r²SCAN run on LaCuGe (space group P6_3/mmc) finished: cell volume per atom = 22.0 A^3/atom
r²SCAN run on Hf3Ni2Zn (space group P4/mmm) finished: magnitude of e²qQ/h at the Zn site = 1.47 MHz, Zn NQR frequency ν_NQR (highest line) = 0.441 MHz
r²SCAN run on magnesium chromate (space group C2/m) finished: density-of-states mass of conduction electrons = 6.9 m_0, effective density of states in the conduction band at 300 K = 4.6e+20 per cm³, energy offset of the second conduction band from the first = 0.01 eV, mh* = 6.7 m_0, valence-band density-of-states effective mass = 11 m_0, effective density of states for holes at T = 300 K = 8.6e+20 per cm³
r²SCAN run on CeNi2Ge2 (space group I4/mmm) finished: CIELAB lightness L* = 69, a* value = 10, CIELAB b* = 3, CIELAB chroma = 11
r²SCAN run on ThRu2SiC (space group Cmcm) finished: Th 6d electron count per atom (filled states) = 2.6, Th 5f electron count per atom (filled states) = 0.6, occupied Th 5f band centre relative to EF = -2.30 eV, Ru 4d electron count per atom (filled states) = 7.2, occupied Ru 4d band centre relative to EF = -3.01 eV, Si 3p electron count per atom (filled states) = 2.7
r²SCAN run on Hf4GeAs3 (space group P-3m1) finished: volume-normalised absorption cross-section of a small spherical particle in water over 400–700 nm = 16 μm²/μm³, volume-normalised absorption cross-section of a small spherical particle in water over 700–1350 nm = 5.9 μm²/μm³
r²SCAN+rVV10 run on Ba3Al2P4 (space group C2/c) finished: Ba 5p electron count per atom (filled states) = 6.0, DOS-weighted average of E − E_VBM over occupied Ba 5p states = -13.07 eV, Al 3p electron count per atom (filled states) = 1.9, P 3p electron count per atom (filled states) = 4.5, DOS-weighted average of E − E_VBM over occupied P 3p states = -1.72 eV
r²SCAN+rVV10 run on C22H18Cl2N2Pd (space group P-1) finished: N 2p electron count per atom (filled states) = 3.5, DOS-weighted average of E − E_VBM over occupied N 2p states = -5.44 eV, H 1s electron count per atom (filled states) = 0.7, DOS-weighted average of E − E_VBM over occupied H 1s states = -5.89 eV, Pd 4d electron count per atom (filled states) = 8.7, DOS-weighted average of E − E_VBM over occupied Pd 4d states = -1.59 eV
r²SCAN+rVV10 run on Sr6RhIr (space group C2/m) finished: ε2^inter(3 eV) = 6.0, ε2^inter(5 eV) = 2.2
r²SCAN run on Ca2GaAl2 (space group C2/m) finished: ε1 at 633 nm = 2.0, absorptive part ε2 of the complex permittivity for 633 nm light = 22
r²SCAN run on Pd3Ag2Au (space group P2_1/m) finished: optical reflectivity R at 450 nm = 52 %, optical reflectivity R at 550 nm = 57 %, optical reflectivity R at 633 nm = 61 %, optical reflectivity R at 650 nm = 61 %
r²SCAN run on Ca3Cu2In3 (space group C2/m) finished: CIELAB lightness L* = 81, a* value = -3, CIELAB b* = 5, CIELAB chroma = 6